| Compound | Symmetry | System | Functional | Remark | Result | observed |
|---|---|---|---|---|---|---|
| InZnPt2Sr | I-4m2 | neutral Pt-on-In antisite defect (Pt_In), 25-atom supercell, referenced to the pure elements | r2SCAN meta-GGA | - | formation energy 0.68 eV | - |
| rock-salt NbC | Fm-3m | - | PBEsol+SOC | - | density of states within about 0.4 eV of the Fermi level 0.362 states/eV per atom | - |
| Th2S2SeH2 | R-3m | 2D sheet, 3-layer | r2SCAN+D3(BJ) | - | calculated smallest direct gap 3.123 eV | - |
| (100) Pd3Ti surface | I4/mmm | 5.8 Å thick film | HSE06 hybrid DFT | - | work function 4.38 eV | - |
| (100) OsCs2O2Cl4 surface | I4/mmm | 10.8 Å thick film | HSE06 hybrid DFT | - | calculated band gap 3.04 eV | - |
| Hf5Si3 | P-31m | Pd atom occupying a Hf lattice site (Pd_Hf) (15-fold site), 1/30 substitution | DFT (PBEsol) | - | substitution energy 1.10 eV | - |
| Ga8Se3S5 | P1 | neutral Ga vacancy (site 1 of 8), 32-atom cell | r2SCAN+D3(BJ) | doubtful | net spin moment of the cell 1 μB | - |
| AgMnSe2 | P-3m1 | (11-20) surface, 3.8 Å film | r2SCAN+rVV10 | - | spin polarisation near the Fermi level 93.60 %; largest spin moment on one atom 4.031 μB | - |
| GaCoIrV | F-43m | neutral vanadium monovacancy (v_V), 32-atom supercell | DFT (PBEsol) | - | density of states within about 0.4 eV of the Fermi level 0.718 states/eV per atom; spin polarisation near the Fermi level 51.91 %; net spin moment of the cell 10.97 μB; largest spin moment on one atom 1.216 μB | - |
| MgV2O6 (magnesium metavanadate) | C2/m | Sn atom occupying a vanadium lattice site (Sn_V), 1/12 substitution | MS1 | doubtful: a label or description may not fit the structure that was computed | calculated widest gap near the Fermi level 2.241 eV; calculated gap between filled and empty levels 0.463 eV | - |
| (100) ZnTl2F4 surface | I4/mmm | 6.2 Å thick film | DFT (PBEsol) | - | electron affinity 3.02 eV | - |
| Fe2TiTa5 | P-4m2 | - | r2SCAN-L | - | density of states within about 0.4 eV of the Fermi level 0.889 states/eV per atom | - |
| Hf3TaS4Se4 | Cm | neutral Se vacancy (site 1 of 4), 24-atom cell, from the pure elements | optB88-vdW | doubtful: it includes the strain energy of another functional's geometry | formation energy 3.67 eV | - |
| Rh2Ir | - | slab cut parallel to the (001) plane, roughly 11 angstroms thick | r2SCAN meta-GGA | - | calculated band gap 0.00 eV | - |
| ZnGa2Se4 (zinc selenogallate) | P-42m | Bi atom occupying a Se lattice site (Bi_Se), 1/16 substitution | DFT (PBEsol) | doubtful: the moment doesn't fit the electron count, so bands are partly filled on this k-mesh | net spin moment of the cell 0.800 μB; largest spin moment on one atom 0.188 μB | - |
| HgCd2Te3 | P3m1 | neutral Hg monovacancy (V_Hg) (site 1 of 2), 36-atom supercell, referenced to the pure elements | DFT (PBEsol) | doubtful | formation energy 1.68 eV | - |
| Ru2YbGe2 | I4/mmm | - | DFT-LDA | - | density of states within about 0.2 eV of the Fermi level 0.459 states/eV per atom | - |
| (11-20) Hg2Cd3SeTe4 surface | R3m | 6.8 Å thick film | r2SCAN+D3(BJ)-ATM | - | calculated band gap 1.48 eV | - |
| La2MgN2 | I4/mmm | Cd atom occupying a Mg lattice site (Cd_Mg), 1/5 substitution | PET-OMat-S (machine-learned potential) | - | substitution energy 0.29 eV | - |
| Mg2BeCd3Te6 | P3m1 | Sb substituting for Te (site 3 of 6), 16.7% Sb | r2SCAN meta-GGA | doubtful | net spin moment of the cell 0.379 μB; largest spin moment on one atom 0.182 μB | - |
| Pt4Rh5Ir | P4/mmm | - | optB88-vdW | - | density of states within about 0.4 eV of the Fermi level 1.583 states/eV per atom | - |
| Mo3Al2C | P4132 | - | MS1 | doubtful: it includes the strain energy of another functional's geometry | formation energy -0.14 eV/atom | - |
| (11-20) SnPd3Mg2 surface | P-3m1 | 11.3 Å thick film | HSE03 | - | calculated band gap 0.00 eV | - |
| (10-10) NiAgK2Br6 surface | R-3 | 4.2 Å thick film | DFT-LDA | - | ionization potential 6.44 eV | - |
| PdNi2Ge2 | Pm | (010) surface, 9.2 Å film | DFT (PBEsol) | - | work function 4.80 eV | - |
| Cu2GeS3 (copper germanium sulphide) | Cmc21 | - | r2SCAN+rVV10 | - | formation energy -0.46 eV/atom | Cu2GeS3 (Cc): formation enthalpy -213.7 kJ/mol (298 K, EMF) |
| (110) CuNi2Co surface | P4/mmm | 7.0 Å thick film | r2SCAN meta-GGA | - | magnetic moment 0.83 μB/atom | - |
| BiPt12Mg3 | P4/mmm | Ag atom occupying a Pt lattice site (Ag_Pt) (site 3 of 5), 1/24 substitution | DFT (PBEsol) | - | density of states within about 0.4 eV of the Fermi level 0.627 states/eV per atom | - |
| MoNbTaP3 | Cm | neutral Mo monovacancy (V_Mo), 36-atom supercell, referenced to the pure elements | r2SCAN+SOC | doubtful: it includes the strain energy of another functional's geometry | formation energy 3.11 eV | - |
| (010) AlLa2Si surface | Pmc21 | 18.2 Å thick film | DFT-LDA | - | work function 3.41 eV | - |
| CoIrGe4 | P4/mmm | - | DFT (PBEsol) | - | lowest optical phonon at the zone centre (negative if imaginary) 102.2 cm⁻¹ | - |
| Ru5Mo2W | Fmm2 | neutral Ru-on-W antisite defect (Ru_W), 32-atom supercell, referenced to the pure elements | HSE06 hybrid DFT | doubtful: it includes the strain energy of another functional's geometry | formation energy 0.58 eV | - |